DFT results

formula & symmetry & theory & field gradient Vzz (Mn) [×10²¹ V/m²] & field gradient's asymmetry (Mn) & quadrupole coupling size (Mn) [MHz] & highest NQR line (Mn) [MHz] & field gradient Vzz (Si) [×10²¹ V/m²] & field gradient's asymmetry (Si) \\
\hline
Mn2Si & I4/mmm & r²SCAN & 2.41 & 0.00 & 19.3 & 5.78 & -3.44 & 0.00 \\